DFT results

[SevenNet-0 (machine-learned potential)] BeCdGeO4 (space group I-4), In substituting for Ge, 1 in 5: substitution energy = 2.93 eV
[HSE06 hybrid DFT] AuGa5Te8 (space group C2, #5), neutral Ga interstitial, 56-site supercell, all Δμ = 0 relative to the elemental phases (remark: doubtful: it includes the strain energy of another functional's geometry): E_form = 1.48 eV
[r2SCAN meta-GGA] (10-10)-oriented NiAuIn2 surface (space group P-3m1, #164), 3.6 Å thick: WF = 4.06 eV
[DFT (PBEsol)] LiCe2O3H (space group Immm, #71): magnetic moment = 0.22 Bohr magnetons per atom